Within HSE06@PBE, the (11-20) facet of Al2GaP3 [P3m1, #156] (7.8 Å film) is found to have an ionization potential of 6.11 eV.
A neutral Sn interstitial (Sn_i) in SnSi3 [P3m1, #156] (36-atom cell, Sn-rich) was studied in SevenNet-0 (machine-learned potential), where its energy of formation equals 1.97 eV.